formula, space group, case, measured, method, result
Sc₂N, P3̄m1, in the Sc₂O lattice, -, rMS-RPBEl, "near-Fermi-level density of states (DOS, window half-width ≈ 0.2 eV) 0.873 states/eV per atom; mean carrier speed at the Fermi energy 2.503 10⁵ m/s"
RuGe₂, C2/m, "ε_[100] = +0.5%, uniaxial", -, LDA, "near-Fermi-level density of states (DOS, window half-width ≈ 0.2 eV) 0.236 states/eV per atom; E(ε) − E(0) 0.246 meV per atom; uniaxial stress (+ tensile, − compressive) 1.491 GPa"
ScZrN₂, P4/mmm, "uniaxial ε_[110] = -1.5%, ε⊥ = 0", -, HISS, "near-Fermi-level density of states (DOS, window half-width ≈ 0.2 eV) 0.172 states/eV per atom; mean carrier speed at the Fermi energy 11.05 10⁵ m/s; E(ε) − E(0) 4.444 meV per atom; uniaxial stress (+ tensile, − compressive) -8.749 GPa"
Sc₂Fe₃Ir, R3̄m, -, -, AM05, "near-Fermi-level density of states (DOS, window half-width ≈ 0.2 eV) 0.966 states/eV per atom; electron spin polarization in an energy window around EF -3.19 %; largest local spin magnetic moment μ_spin 1.771 μ_B"
CoSn2, I4/mcm, "+3% uniaxial strain along [110], other dimensions held", -, LDA, "near-Fermi-level density of states (DOS, window half-width ≈ 0.2 eV) 0.531 states/eV per atom; E(ε) − E(0) 10.21 meV per atom; uniaxial stress (+ tensile, − compressive) 5.998 GPa"
In2PdNi, P4/mmm, +4.5% shear strain between [001] and [100], -, rev-vdW-DF2, "near-Fermi-level density of states (DOS, window half-width ≈ 0.2 eV) 0.415 states/eV per atom; mean carrier speed at the Fermi energy 7.691 10⁵ m/s; E(ε) − E(0) 5.642 meV per atom; stress in shear 2.487 GPa"
AlB₃N₃Sb, Cm, -, -, HSE, "near-Fermi-level density of states (DOS, window half-width ≈ 0.2 eV) 0.083 states/eV per atom"
Y₃PdZn₃Si₂, P6̄2m, -, -, WC, "near-Fermi-level density of states (DOS, window half-width ≈ 0.2 eV) 0.444 states/eV per atom"
Au₅Ag, Cmmm, -, -, GGA-PBEsol, "near-Fermi-level density of states (DOS, window half-width ≈ 0.2 eV) 0.279 states/eV per atom"
HfZr2TaN4, P2/m, -, -, HSE, "near-Fermi-level density of states (DOS, window half-width ≈ 0.2 eV) 0.346 states/eV per atom"
MoSiB4, P6/mmm, -, -, HSE, "near-Fermi-level density of states (DOS, window half-width ≈ 0.2 eV) 0.387 states/eV per atom"
Ag₂Pd₃Sn₂, R3m, in the Mg₂Pd₃Sn₂ lattice, -, OFR2, "near-Fermi-level density of states (DOS, window half-width ≈ 0.2 eV) 0.312 states/eV per atom"
B2 CoFe, Pm3̄m, "(110) biaxial strain, ε∥ = +2.4%, ε⊥ = 0", "unstrained Fe0.5Co0.5 (B2, Pm-3m): ordered moment 3 μB (for Fe, ordered alloy, approximate value, polarised neutron diffraction)", r²SCAN, "near-Fermi-level density of states (DOS, window half-width ≈ 0.2 eV) 0.299 states/eV per atom; mean carrier speed at the Fermi energy 7.225 10⁵ m/s; electron spin polarization in an energy window around EF -11.34 %; largest local spin magnetic moment μ_spin 3.148 μ_B; E(ε) − E(0) 18.35 meV per atom; avg. in-plane stress (+ = tension) 10.29 GPa"
CaLu₂AlO, P4/mmm, -, -, SCAN+rVV10, "near-Fermi-level density of states (DOS, window half-width ≈ 0.2 eV) 0.425 states/eV per atom"
1T-vanadium diselenide, -, "ε_[0001] = -1%, uniaxial", -, rVV10, "near-Fermi-level density of states (DOS, window half-width ≈ 0.2 eV) 0.547 states/eV per atom; mean carrier speed at the Fermi energy 2.722 10⁵ m/s; electron spin polarization in an energy window around EF 10.39 %; largest local spin magnetic moment μ_spin 0.850 μ_B; E(ε) − E(0) 0.221 meV per atom; uniaxial stress (+ tensile, − compressive) -0.404 GPa"
Ti₃Ir₂NiAl₃, P6̄2m, biaxially strained by +1.5% in the (0001) plane, -, BEEF-vdW, "near-Fermi-level density of states (DOS, window half-width ≈ 0.2 eV) 0.452 states/eV per atom; E(ε) − E(0) 6.216 meV per atom; avg. in-plane stress (+ = tension) 4.379 GPa"
Ag₅In, C2/m, -, -, mBEEF, "near-Fermi-level density of states (DOS, window half-width ≈ 0.2 eV) 0.281 states/eV per atom"
Zr₃SSeTe₄, P3m1, "(0001) biaxial strain, ε∥ = +2%, ε⊥ = 0", -, LDA, "near-Fermi-level density of states (DOS, window half-width ≈ 0.2 eV) 0.260 states/eV per atom; E(ε) − E(0) 7.005 meV per atom; avg. in-plane stress (+ = tension) 2.088 GPa"
Ta2Mo2CN3, Pmm2, -, -, GGA-PBEsol, "near-Fermi-level density of states (DOS, window half-width ≈ 0.2 eV) 0.333 states/eV per atom; arithmetic mean of the Voigt and Reuss shear moduli 217.6 GPa; polycrystalline Young's modulus (Hill) 543.2 GPa; Poisson's ratio from the Hill-averaged bulk and shear moduli 0.249; longitudinal wave velocity of the polycrystalline aggregate 7.294 km/s; transverse acoustic velocity vT in polycrystalline form 4.219 km/s"
CaSn₂As, P4/mmm, -, -, SOGGA, "near-Fermi-level density of states (DOS, window half-width ≈ 0.2 eV) 0.489 states/eV per atom"
B33 NiTi, -, biaxially strained by -0.5% in the (001) plane, -, TM, "near-Fermi-level density of states (DOS, window half-width ≈ 0.2 eV) 0.653 states/eV per atom; mean carrier speed at the Fermi energy 2.167 10⁵ m/s"
Ta₂Si₃C₄Ge, I4̄m2, biaxially strained by -3% in the (110) plane, -, MS2, "near-Fermi-level density of states (DOS, window half-width ≈ 0.2 eV) 0.531 states/eV per atom"
Sr₂Mg₂PdPtSi₄, C222, biaxially strained by +2.25% in the (100) plane, -, r²SCAN+SOC, "near-Fermi-level density of states (DOS, window half-width ≈ 0.2 eV) 0.308 states/eV per atom; E(ε) − E(0) 10.41 meV per atom; avg. in-plane stress (+ = tension) 3.680 GPa"
InAu₂ZnGa, P3m1, -, -, BEEF-vdW, "near-Fermi-level density of states (DOS, window half-width ≈ 0.2 eV) 0.349 states/eV per atom"